formula & symmetry & system & method & remark & density of states within about 0.4 eV of the Fermi level [states/eV per atom] \\
\hline
V9Mo2 & C2/m & vanadium-site Zr (site 3 of 5), x_Zr = 5.56% & PBEsol & - & 1.333 \\
ZrSiP2 & Pm & - & LDA & - & 0.109 \\
Pt2Ni5Al7 & P2/m & - & HSE06 & - & 0.281 \\
Th3P4-type La3S4 & - & S-site Br, 1-in-16 replacement & HSE06 & doubtful: the average over energy may be far from the value at the Fermi level itself, and can even change the other way & 0.507 \\
Hf2Ti2VN5 & R-3m & - & rev-vdW-DF2 & - & 0.497 \\
Y4Au3Zn & Pmm2 & - & PBEsol & - & 0.834 \\
TiNb2Mo5 & I4/mmm & Ti-site Hf, 1-in-4 replacement & PBEsol & - & 0.756 \\
Ca4SnP & P4/mmm & neutral Sn vacancy, supercell size: 24 atoms & rev-vdW-DF2 & - & 0.536 \\
WPd12In3 & P4/mmm & neutral Pd vacancy (site 3 of 5), supercell size: 32 atoms & PBEsol & - & 0.520 \\
Ge5Si2C & Cmm2 & - & r²SCAN+rVV10 & doubtful & 0.067 \\
La5Zn2Sn & I4/mcm & Cu substituting for Zn, 1 in 8 & r2SCAN & - & 1.089 \\
Sr3Rh2Cu & R-3c & neutral Sr vacancy, supercell size: 24 atoms & r²SCAN+rVV10 & - & 0.521 \\
In4Al2N5As & Cm & - & r2SCAN & - & 0.062 \\
Pt6PdAl & P4/mmm & neutral Pt on the Al site, supercell size: 32 atoms & LDA & - & 1.063 \\
ScNiGa5 & P4/mmm & neutral Ga on the Ni site, supercell size: 28 atoms & r2SCAN & - & 0.338 \\
hexagonal palladium silicide & - & - & AM05 & - & 0.231 \\